DFT results

[Al(HSO<sub>3</sub>)(OH)(H<sub>2</sub>O)<sub>4</sub>]⁺(aq), octahedral, singlet, ligand bound by 1 O, protonated at O; ligand, in any protonation state: sulfite; ωB97M-V/SMD//B3LYP-D4 with no outer waters; Wiberg bond order from Al to the ligand's O: 0.47; Wiberg bond order from Al to hydroxide: 0.51; lowest Wiberg bond order from Al to water: 0.33; highest Wiberg bond order from Al to water: 0.35
[Al(H<sub>3</sub>SiO<sub>4</sub>)(OH)(H<sub>2</sub>O)<sub>4</sub>]⁺(aq), octahedral, singlet, ligand bound by 1 O, protonated at O ×3; ligand, in any protonation state: silicate; ωB97M-V/SMD//B3LYP-D4 with no outer waters; Wiberg bond order from Al to the ligand's O: 0.49; Wiberg bond order from Al to hydroxide: 0.58; lowest Wiberg bond order from Al to water: 0.32; highest Wiberg bond order from Al to water: 0.33